DFT results

RPBE//r2SCAN+rVV10 gives the reaction O(surface) + 1/2 S2(g) → S(surface) + 1/2 O2(g) on initially clean m-WO₃(001) with substitutional S_O at an areal density of 3.7 nm⁻² (1.08 nm² cell) (remark: not checked against measurements) a mean differential reaction energy over the range from zero to this coverage of 1.80 eV.
HSE06 on r2SCAN geometries predicts that an O atom (bonded to 4 In; 3.10 Å from the defect) at an O vacancy (charge 0; the missing O was bonded to 3 In; nearest metals In at 1.6 Å, In at 1.9 Å, In at 2.1 Å, In at 3.6 Å and In at 3.6 Å) in amorphous In-Zn oxide (In:Zn = 5:1) (remark: such values missed their lab check; a learned potential made the glass) has a nuclear quadrupole coupling constant C_Q of ¹⁷O of 1.48 MHz.
DFT (r2SCAN) predicts that chromium at the coincidence-lattice interface of copper (111) with the nitrogen-terminated (0001) face of WC-type TaN (substituting for Cu 0.3 Å from the interface plane, one solute atom per 0.66 nm², matched at 4:3 surface cells, rotated by 30°, TaN strained by -0.6% and -0.6%) (remark: not checked against measurements; an idealized interface, with no sites tried inside the TaN; the two sides sheared, so it depends on the coverage) has an energy change on moving the solute from a substitutional site in bulk Cu to the segregation site of -1.31 eV.
rev-vdW-DF2 predicts that Hf(NH₂)I* → HfI* + NH₂* on Hf/N-terminated HfN(100) (remark: this method missed its lab check) has an intrinsic activation energy of the surface step, from the adsorbed reactant of 1.56 eV.
LAK with a full core hole on r2SCAN geometries predicts that an O atom (neighbours Ga at 1.91 Å (which has 5 O), Ga at 1.97 Å (6 O), Ga at 2.02 Å (5 O), Zn at 2.17 Å (5 O)) in amorphous InGaZnO_x (In/Ga/Zn molar ratio 1/4/1) (defect-free, quenched sample 7, 1 eV broadening, energy scale calibrated to ZnO's measured peak) (remark: such values missed their lab check; a learned potential made the glass) has an onset energy of the oxygen K-edge NEXAFS spectrum at the 0.25 Mb level of 532.48 eV, an absorption-weighted mean photon energy ⟨E⟩ at the O K edge from 528 to 548 eV of 539.02 eV, a photon energy of the 1st of 2 absorption maxima at the oxygen K edge of 535.3 eV and an O K-edge absorption peak energy (2nd of 2 peaks) of 540.4 eV.
r2SCAN on r2SCAN+rVV10 geometries predicts that a surface Ti atom (bonded to 8 Si, and to O of the adsorbate; level with the adsorbate-free surface's top heavy atom; one of 2 alike) beside intact adsorbed SO2 on bare (001) surface of C54-TiSi₂ (coverage 0.64 per nm²) (remark: the thin slab distorts; the surface is metastable, as it has a lower form; at best metastable, as a reacted form is lower) has a ground-state partial charge on Ti from Bader analysis of 1.28 e, a QTAIM charge of Ti in the presence of the core hole, including the hole's charge of 0.88 e and a highest minus lowest initial-state Ti 2p3/2 core-level shift (CLS) among like atoms of 0.18 eV.
r2SCAN on HSE06 geometries gives vanadium (V, which isn't a vacancy) on Si's site next to a vacancy of C in 4H-SiC in P63mc (4H polytype, charge -2, spin 1/2, on the hexagonal site of C and the quasi-cubic site of Si, about Cs symmetry, nucleus: Si with 3 C at 1.91 to 1.92 Å and 1 V at 2.49 Å, 2.49 Å from the atom with the most spin) a Voronoi spin population of the atom of -0.051 electrons.
ωB97X-D3(BJ) gives the gas-phase formation of AlClF₂ and SiF(CH₃)₃ from AlF₃ and SiCl(CH₃)₃ via ligand exchange a d(Al-F) for the reacting bond of reactant 1 of 1.64 Å, a MBO(Al–F) for the reacting bond in the first reactant of 1.15, a Hirshfeld charge of Al in the first reactant of 0.86 e, an internuclear distance of the reacting Si–Cl bond in the second reactant of 2.08 Å, a Mayer's bond order for the reacting silicon-chlorine bond in the second-listed reactant of 1.09 and a Si Hirshfeld charge (reactant 2) of 0.39 e.